Computed values

formula, system, functional, remark, result
dissociation of adsorbed HCl into Cl* and H* on Ir(111) at a Cl precoverage of 6.8 nm⁻², cell cross-section 1.03 nm^2, harmonic transition-state theory on rev-vdW-DF2, this method missed its lab check on clean surfaces' barriers; an adsorbed state may be short-lived, "log10(k1/s⁻¹), forward step, T = 200 °C 12.1; log10(k1/s⁻¹), forward step, T = 300 °C 12.1; log10(k1/s⁻¹), forward step, T = 400 °C 12.1"
dissociation step *SiF(CH3)3 → *SiF(CH3)2 + *CH3 on the (0001) facet of Ru, -, harmonic transition-state theory on r²SCAN+rVV10//rev-vdW-DF2, the same calculation in rev-vdW-DF2 missed its lab check on barriers, "log10(k1/s⁻¹), forward step, T = 200 °C 4.8; log10(k1/s⁻¹), forward step, T = 300 °C 5.8; log10(k1/s⁻¹), forward step, T = 400 °C 6.4; log10 of the site-normalized backward rate constant in s⁻¹ at unit coverages, 300 °C -2.7; log10 of the reactive sticking coefficient at 300 °C -4.5"
"Mo–CH2CCH2 bond cleavage in adsorbed Mo(CH2CCH2), giving Mo* + CH2CCH2*, on Mo(111)", -, harmonic transition-state theory on RPBE//rev-vdW-DF2, the saddle has no imaginary mode on a rigid slab, "log10(k1/s⁻¹), forward step, T = 200 °C 5.1; log10(k1/s⁻¹), forward step, T = 300 °C 6.6; log10(k1/s⁻¹), forward step, T = 400 °C 7.6; log10 of the site-normalized backward rate constant in s⁻¹ at unit coverages, 300 °C 7.8"
the reaction OCHNCHC(O)O* → OCHNCHCO* + O* on Cu(111), -, harmonic transition-state theory on RPBE//rev-vdW-DF2, -, "log10(k1/s⁻¹), forward step, T = 200 °C 4.7; log10(k1/s⁻¹), forward step, T = 300 °C 6.2; log10(k1/s⁻¹), forward step, T = 400 °C 7.3; log10 of the site-normalized backward rate constant in s⁻¹ at unit coverages, 300 °C 11.7"